Simulation summary

Calculations on YMg2Se2I3 in C2/m with HSE06+D3 yield a calculated minimum vertical gap between the valence and conduction bands of 1.88 eV, a mass per unit volume of 4.95 g/cm3 and an energy above the convex hull of competing phases of 92 meV/atom.

With r²SCAN+rVV10, we obtain for Pb2InO3Br in P2221 a V/N of 19.0 Å³/atom.

Calculations on Gd2ZnGeO6 in P21/c with r2SCAN yield a ΔH_f of -2.79 eV/atom.

With r2SCAN, we obtain for tetragonal NaSrN in P42/mmc a ΔH_f of -0.21 eV/atom.

With an optimally tuned hybrid (PBE-based), we obtain for rhombohedral CsLuS2 in R-3m a tuned short-range exact-exchange admixture of 31.1 % and a spread Ω of the Wannier function used in the optimal tuning of 2.45 Å².

Calculations on Mo3Mn3B8 in Pmm2 with r2SCAN (remark: the magnetic order is undecided) yield a magnetic moment per atom of 0.00 μB per atom.

With r²SCAN+rVV10, we obtain for trigonal CaMg4CdN4 in P-3m1 a ΔH_f of -0.73 eV/atom.

Calculations on tetragonal CsFeCrO4 in I-4 with PBE yield a V/N of 20.2 Å³/atom.

With LDA, we obtain for triclinic NbSiSe4Br4 in P-1 a mass per unit volume of 4.54 g/cm3.

Calculations on tetragonal ThBi2 in P4/nmm with r2SCAN yield a magnetic moment per atom of 0.00 μB per atom.

Calculations on trigonal TiVF6 in P-31c with PBE yield a maximum on-site magnetic moment of 1.87 μ_B, a J_s of 0.34 T and an energy change from FM to the most stable non-FM ordering of 17 meV per magnetic atom.

Calculations on tetragonal FeBr2F in P42/mmc with r²SCAN+rVV10 yield a mass per unit volume of 4.39 g/cm3, an energy above the convex hull of competing phases of 31 meV/atom and an atomisation energy per atom of 3.49 eV/atom.

Calculations on V2NiGa in Ama2 with r2SCAN yield a maximum on-site magnetic moment of 1.07 μ_B, a J_s of 0.00 T, a spin polarization ratio at the Fermi energy (absolute value) of 0.0 % and an energy change from FM to the most stable non-FM ordering of -33 meV per magnetic atom.

Calculations on tetragonal UO2Cl2 (uranyl chloride) in I4/mmm with HSE06 yield a calculated minimum vertical gap between the valence and conduction bands of 3.03 eV.

With r2SCAN, we obtain for cubic TlPdF3 in Pm-3m a magnetic moment per atom of 0.00 μB per atom.

Calculations on CuCr2O7 in C2/c with PBE yield a magnetic moment per atom of 0.00 μB per atom.

With r2SCAN, we obtain for cubic Cs2NaAlF6 in Fm-3m a mass per unit volume of 4.49 g/cm3, an energy above the convex hull of competing phases of 16 meV/atom and an atomisation energy per atom of 4.56 eV/atom.

With r2SCAN, we obtain for orthorhombic PbLu2O4 in Pnma a V/N of 14.3 Å³/atom.

Calculations on Cu2ZnSnS4 in Pm with r2SCAN yield a magnetic moment per atom of 0.00 μB per atom.

Calculations on rhombohedral Ag2BiNbO6 in R3 with r2SCAN yield a magnetic moment per atom of 0.00 μB per atom.

Calculations on hexagonal ScCoPb in P63/mmc with r2SCAN yield a maximum on-site magnetic moment of 1.42 μ_B, a J_s of 0.00 T, a spin polarization ratio at the Fermi energy (absolute value) of 0.0 % and an energy change from FM to the most stable non-FM ordering of -57 meV per magnetic atom.

With PBE, we obtain for rhombohedral Li2La2Co15 in R-3m a V/N of 13.3 Å³/atom.

With HSE06, we obtain for rhombohedral Ag3HgF3 in R3m a calculated minimum vertical gap between the valence and conduction bands of 3.05 eV, a mass per unit volume of 7.55 g/cm3 and an energy above the convex hull of competing phases of -25 meV/atom.

Calculations on 2H-tungsten sulfoselenide in P63mc with r²SCAN+rVV10 yield a mass per unit volume of 8.45 g/cm3, an energy above the convex hull of competing phases of 7 meV/atom and an atomisation energy per atom of 5.46 eV/atom.